According to mBJ, NaGaTe2 (#66) (remark: doubtful) has a hole mass (harmonic mean over directions) of 0.684 m_e.
At the r2SCAN level, CoAg<sub>5</sub>Al (I4mm) shows a density of states within about 0.2 eV of the Fermi level of 0.338 states/eV per atom, a spin polarisation near the Fermi level of -22.92 % and a largest spin moment on one atom of 2.014 μB.
According to PBEsol, ScAl<sub>3</sub>N<sub>4</sub> (P-43m) has a shear modulus (Hill average) of 78.99 GPa, a Young's modulus (Hill average) of 207.3 GPa, an elastic constant C11 of 244.0 GPa, an elastic constant C12 of 154.1 GPa and an elastic constant C44 of 115.2 GPa.
According to PBEsol, SrRuFeO6 (P-31m) (remark: not the ground state; doubtful: the cells may be in different spin or electronic states, so their differences needn't come from the stated change) has an energy relative to the P312 order of 42.55 meV/atom.